DFT results

Calculations on the orthorhombic perovskite VCaO3(100) surface (5.3 Å thick film) with DFT (r2SCAN) (remark: doubtful) yield a vacuum work function of 2.7 eV.

With PBE0+SOC, we obtain for BeCs4P2 (R-3m, No. 166) a calculated energy band gap of 2.3 eV.

With hybrid DFT (HSE06), we obtain for the (100) surface of SrLa4Te5 (I4/mmm) (6.8 Å film) a calculated energy band gap of 0.0 eV.

With DFT-PBEsol, we obtain for the PaCl4(110) surface (I41/amd, No. 141) (8.8 Å thick film) a largest atomic spin magnetic moment of 1.210 μ_B.